{"compound": "Rb2NaMnO4", "space_group": "P21/m", "system": "S substituting for O (site 1 of 3), 1 in 16", "method": "BEEF-vdW", "remark": "doubtful: it includes the strain energy of another functional's geometry", "substitutional energy [eV]": 1.87}
{"compound": "TiV5Sn2", "space_group": "P-4m2, tetragonal", "system": "Ta incorporated on the Ti sublattice, 1 in every 4 substituted", "method": "PET-MAD-S 1.6 (machine-learned potential)", "substitutional energy [eV]": 0.41}
{"compound": "LaRhSn2", "space_group": "C2/m", "system": "Sr substituting for La (14-fold site), 1 in 8", "method": "HSE06 hybrid DFT", "substitutional energy [eV]": 0.93}
{"compound": "Mg2NiO4", "space_group": "Imma, orthorhombic", "system": "Pd incorporated on the Ni sublattice, 1 in every 8 substituted", "method": "r2SCAN meta-GGA", "substitutional energy [eV]": 0.90}
{"compound": "ordered Mg0.25Cd0.75Te", "space_group": "Amm2, orthorhombic", "system": "Bi incorporated on the Te sublattice (next to 2 Cd and 2 Mg), 1 in every 16 substituted", "method": "r²SCAN+SOC", "remark": "doubtful: it includes the strain energy of another functional's geometry", "substitutional energy [eV]": 2.34}
{"compound": "Ti6Ga2C", "space_group": "P4/mmm, tetragonal", "system": "W incorporated on the Ti sublattice (12-fold site), 1 in every 24 substituted", "method": "SG4", "remark": "doubtful: it includes the strain energy of another functional's geometry", "substitutional energy [eV]": 0.52}
{"compound": "ordered GeS0.25Se0.75", "space_group": "Pm, monoclinic", "system": "P incorporated on the S sublattice (site 1 of 2), 1 in every 4 substituted", "method": "r2SCAN meta-GGA", "remark": "doubtful: it includes the strain energy of another functional's geometry", "substitutional energy [eV]": 1.51}
{"compound": "potassium iododichloride", "space_group": "P63/mmc, hexagonal", "system": "Na incorporated on the K sublattice, 1 in every 8 substituted", "method": "DFT (PBEsol)", "substitutional energy [eV]": 0.50}